DFT results

We ran GGA-PBE on RuFe (space group Pm-3m) and found that its calculated density is 10.08 g/cm^3, its avg. NN distance r_NN is 2.561 Å, its unit-cell parameter a is 2.957 Å and its average Fe-site bond length (8 nearest neighbors) is 2.561 Å.

In the lab, KCuO (KAgO type, I-4m2) at ambient pressure shows a density of 3.27 g/cm³ (directly measured density). When KCuO (space group C2/c) (at 2.5 GPa) is calculated with r²SCAN, the calculated density is 3.608 g/cm^3, the avg. NN distance r_NN is 2.069 Å and the average K-site bond length (2 nearest neighbors) is 2.597 Å.

We ran GGA-PBE on Ca1 Cd2 O4 Zn1 (space group Cm, no. 8) and found that its calculated density is 5.131 g/cm^3, its avg. NN distance r_NN is 2.100 Å, its unit-cell parameter a is 11.29 Å, its cell parameter along the b axis is 7.269 Å, its unit-cell parameter c is 8.380 Å and its conventional-cell β is 132.1 deg.

We ran GGA-PBE on Mg1 O3 Sn1 (space group Pm3̄m, no. 221) and found that its calculated density is 4.869 g/cm^3, its avg. NN distance r_NN is 2.179 Å, its unit-cell parameter a is 4.024 Å and its average Mg-site bond length (12 nearest neighbors) is 2.845 Å.

When CdZnGe2O4 (space group Cm) is calculated with rev-vdW-DF2, the calculated density is 6.285 g/cm^3, the avg. NN distance r_NN is 1.936 Å, the unit-cell parameter a is 4.782 Å, the cell parameter along the b axis is 4.420 Å, the unit-cell parameter c is 9.677 Å and the conventional-cell β is 90.47 deg.

When Mo4 S1 Se7 (space group Cm, no. 8) is calculated with PBE+D3(BJ), the calculated density is 6.897 g/cm^3, the avg. NN distance r_NN is 2.495 Å, the unit-cell parameter a is 25.95 Å, the cell parameter along the b axis is 3.261 Å, the unit-cell parameter c is 5.647 Å and the conventional-cell β is 102.6 deg.

Measurements on O3 Sr1 Zr1 (Pnma) find a density of 5.45 g/cm³. When O3 Sr1 Zr1 (space group P6₃/mmc, no. 194) is calculated with GGA-PBEsol, the calculated density is 5.153 g/cm^3, the avg. NN distance r_NN is 2.170 Å, the unit-cell parameter a is 5.874 Å, the unit-cell parameter c is 14.68 Å and the average Zr-site bond length (6 nearest neighbors) is 2.083 Å.

We ran GGA-PBEsol on C8 Nb7 Ta1 (space group P2/m, no. 10) and found that its calculated density is 8.752 g/cm^3, its avg. NN distance r_NN is 2.220 Å, its unit-cell parameter a is 5.450 Å, its cell parameter along the b axis is 3.142 Å, its unit-cell parameter c is 10.43 Å and its conventional-cell β is 99.98 deg.